{"formula": "P at the Σ3 (112)[1-10] symmetric tilt grain boundary in fcc Ir", "case": "one solute atom per 0.72 nm²", "xc": "RPBE", "remark": "the same calculation in r2SCAN missed its lab check", "segregation energy at the preferred site with respect to the substitutional position in bulk Ir (negative = exothermic) [eV]": -1.26}